Calculated properties

RPBE predicts that Cl diffusion in the fcc Au matrix, away from grain boundaries (remark: the same calculation in r2SCAN missed its lab check) has an energy of substitutional Cl above the most favourable Cl configuration there of 0.27 eV and an E(Cl_Au + V_Au pair) − E(most stable Cl state there) of 0.00 eV.